crystal & space group & system & theory & distance from the Sr atom to its nearest neighbour, O (charge +1) [Å] & displacement of the Sr atom from the lattice site (charge +1) [Å] & distance from the Sr atom to its nearest neighbour, O (charge -1) [Å] & displacement of the Sr atom from the lattice site (charge -1) [Å] \\
\hline
Dy$_2$O$_3$ & Ia$\bar{3}$ & Sr incorporated on the Dy sublattice, substitutional site 8a, coordination number 6 with O ligands, mean bond length at the site 2.28 Å & DD-RSH-CAM & 2.38 & 0.06 & 2.43 & 0.00 \\